GGA-PBEsol predicts that Co6WTa (Pmm2) has an enthalpy of formation of -0.16 eV per atom. rev-vdW-DF2 gives W2Ti2S5Se3 (P3m1) an enthalpy of formation of -0.93 eV per atom. GGA-PBEsol gives gillespite-type CrSrSi4O10 an enthalpy of formation of -2.74 eV per atom. HSE predicts that NbPt2Al5 (I4/mmm) has an enthalpy of formation of -0.75 eV per atom. MACE-MPA-0 (machine-learned potential) gives Ni5PdFe2 (Pbam) an enthalpy of formation of -0.07 eV per atom. revTPSS predicts that NiZr2Si3 (P63/mmc) (remark: doubtful: it includes the strain energy of another functional's geometry) has an enthalpy of formation of -0.83 eV per atom. vdW-DF-C09 predicts that In2Ba3Se6 (I4/mmm) has an enthalpy of formation of -1.43 eV per atom. LDA predicts that Mg2Mn4Se4TeS (Cm) (remark: doubtful: it includes the strain energy of another functional's geometry) has an enthalpy of formation of -0.34 eV per atom. PET-MAD-S 1.6 (machine-learned potential) predicts that Al13C2 (R-3m) has an enthalpy of formation of 0.18 eV per atom. MACE-MPA-0 (machine-learned potential) gives Ba2AgB2O6 (C2/m) an enthalpy of formation of -2.41 eV per atom. r²SCAN predicts that BiCuAg (I4/mmm) has an enthalpy of formation of 0.14 eV per atom. r²SCAN predicts that NiVSi3 (P2/m) (remark: doubtful) has an enthalpy of formation of -0.15 eV per atom. GGA-PBEsol gives IrMn2 (Fd-3m) an enthalpy of formation of -0.06 eV per atom. GGA-PBEsol predicts that GaTi6Si (P-6m2) has an enthalpy of formation of -0.44 eV per atom. PET-OMAD-S (machine-learned potential) predicts that W5NbTa2 (Amm2) has an enthalpy of formation of -0.06 eV per atom. HSE predicts that PtCu3RuTa (Cm) (Cm configuration, 33% heteroatomic pairs) (remark: doubtful: it includes the strain energy of another functional's geometry) has an enthalpy of formation of -0.04 eV per atom. GGA-PBEsol predicts that Co2BO3F (R-3c) (remark: not the ground state) has an enthalpy of formation of -1.43 eV per atom. HSE predicts that BaMgAg5P2 (P4/mmm) (remark: doubtful: it includes the strain energy of another functional's geometry) has an enthalpy of formation of -0.31 eV per atom. GGA-PBEsol gives Ga4CuAgPtNi (Pmm2) an enthalpy of formation of -0.19 eV per atom. RPA@PBEsol gives Fe2CdSi (P4/mmm) (remark: doubtful: it includes the strain energy of another functional's geometry) an enthalpy of formation of 0.06 eV per atom. r²SCAN predicts that ZrSi7C3Ge5 (R3m) has an enthalpy of formation of 0.22 eV per atom. GGA-PBEsol gives La3AuN3 (P4/mmm) an enthalpy of formation of -1.24 eV per atom. GGA-PBEsol predicts that LiNiLa2Si4 (Amm2) has an enthalpy of formation of -0.73 eV per atom. HSE predicts that FeMoV2 (Fm-3m) has an enthalpy of formation of 0.14 eV per atom.